DFT results

Compound & Symmetry & Theory & ΔE(VB1–VB2) [eV] \\
\hline
monoclinic Cu1 Rb1 S3 Ti1 & P2$_1$/m, monoclinic & r2SCAN & 0.26 \\
orthorhombic C$_5$H$_5$NOS & Pna2$_1$, orthorhombic & r2SCAN+rVV10 & 0.00 \\
tetragonal Cu1 K1 O1 & I4/mmm, tetragonal & r2SCAN & 0.19 \\
orthorhombic B6 Cl1 Na3 O10 & P2$_1$2$_1$2$_1$, orthorhombic & r2SCAN & 0.00 \\
monoclinic Ce1 Ge1 S4 Tl2 & P2/m, monoclinic & r2SCAN+rVV10 & 0.81 \\
Rb3Na(TeO3)2 & P-3m1 & r2SCAN & 0.00 \\
tetragonal double perovskite barium holmium tantalate & - & r2SCAN & 0.00 \\
triclinic C$_{16}$H$_{14}$F$_3$NO$_3$ & P$\bar{1}$, triclinic & r2SCAN+rVV10 & 0.00 \\